Calculated properties

r2SCAN meta-GGA gives a Cr_Cu center in monoclinic MnCo2CuN in P2/m, monoclinic (1 in 6) a substitutional energy of 1.09 eV.
r2SCAN meta-GGA gives a Bi_Ta center in orthorhombic TaPd2 in Immm, orthorhombic (1 in 9) a substitutional energy of 1.81 eV.
r2SCAN meta-GGA predicts that a Sb_As center in trigonal InB2P2As in P3m1, trigonal (1 in 4) has a substitutional energy of 0.76 eV.
MACE-MPA-0 (machine-learned potential) gives a Zr_Ti center in tetragonal TiNbCo5Al in P4/mmm, tetragonal (1 in 4) a substitutional energy of 0.96 eV.
MACE-MPA-0+D3(BJ) (machine-learned potential) gives a Br_O center (site 3 of 4) in monoclinic SrBi2O4 in C2/m, monoclinic (1 in 16) a substitutional energy of 1.33 eV.
HSE06 hybrid DFT gives an Al_Ga center in orthorhombic KGaSb4 in Pnma, orthorhombic (1 in 8) a substitutional energy of -0.03 eV.
r2SCAN meta-GGA gives a Nb_Zr center in orthorhombic Hf2ZrIrAu2Al3 in Amm2, orthorhombic (1 in 4) a substitutional energy of 1.21 eV.
HSE06 hybrid DFT predicts that Bi substituting for Sn in U2Ru2Sn in P4/mbm (1 in 6) (remark: doubtful: it includes the strain energy of another functional's geometry) has a substitutional energy of 0.70 eV.
BEEF-vdW predicts that an Y_La center (next to 4 Ag and 8 Si) in orthorhombic La2AgSi3 in Fmmm, orthorhombic (1 in 8) (remark: doubtful: it includes the strain energy of another functional's geometry) has a substitutional energy of 0.33 eV.
DFT (PBEsol) predicts that I substituting for Te (site 1 of 3) in Ca6SeTe5 in C2/m (1 in 20) (remark: doubtful) has a substitutional energy of 0.28 eV.
r2SCAN meta-GGA predicts that N substituting for S (next to 1 Cu and 3 In) in CuInS2 in R3m (1 in 14) has a substitutional energy of 1.33 eV.
AM05 predicts that an In_Hg center (site 1 of 2) in tetragonal ordered Mg0.25Hg0.75Se in I-42m, tetragonal (1 in 12) has a substitutional energy of -0.21 eV.
HSE06 hybrid DFT predicts that P substituting for B in SrPt2B in P3212 (1 in 9) has a substitutional energy of -1.79 eV.
r2SCAN meta-GGA gives Cd substituting for Zn in RbZnInAs2 in C2/m (1 in 6) a substitutional energy of 0.18 eV.
DFT (PBEsol) gives Na substituting for Ca (4-fold site) in CaHfO3 in Cmcm (1 in 8) a substitutional energy of 4.74 eV.
rVV10 predicts that a Hf_Bi center in monoclinic BiIn3Se6 in P2_1/m, monoclinic (1 in 4) has a substitutional energy of -2.13 eV.
MACE-MPA-0+D3(BJ) (machine-learned potential) predicts that a Si_As center (next to 4 Al) in trigonal Al2BP2As in P3m1, trigonal (1 in 8) has a substitutional energy of 1.58 eV.
HSE06 hybrid DFT gives a Li_Si center in D88 Zr5Si3 (1 in 12) a substitutional energy of 3.72 eV.
HSE06 hybrid DFT predicts that a Cd_Zn center (next to 1 Ni and 2 Zn) in orthorhombic La2NiZn3 in Pmm2, orthorhombic (1 in 12) has a substitutional energy of -0.02 eV.
MS-B86bl predicts that a Cd_In center (site 3 of 3) in triclinic In6AlPSb6 in P1, triclinic (1 in 12) (remark: doubtful: it includes the strain energy of another functional's geometry) has a substitutional energy of 0.54 eV.
DFT-LDA predicts that Ga substituting for Sb (11-fold site) in Li2Sb in P-62c (1 in 12) (remark: doubtful: it includes the strain energy of another functional's geometry) has a substitutional energy of 1.87 eV.
r2SCAN meta-GGA predicts that a P_S center in monoclinic SnS in P2_1/m, monoclinic (1 in 16) (remark: doubtful: it includes the strain energy of another functional's geometry) has a substitutional energy of 1.62 eV.
PET-OMAD-S (machine-learned potential) gives P substituting for S (next to 1 Mo and 2 Nb) in a sheet of NbMoS2Se2 (1 in 12) a substitutional energy of 1.89 eV.
PET-MAD-S 1.6 (machine-learned potential) gives an In_Ga center (site 1 of 2) in monoclinic Cu11Ga3 in Pm, monoclinic (1 in 6) a substitutional energy of 0.58 eV.